DFT results

According to r2SCAN, Li2UPuN4 in No. 119 has an effective mass of electrons in the (001) plane of 6.6 m_0 and a conduction-band effective mass along c of 17 m_0.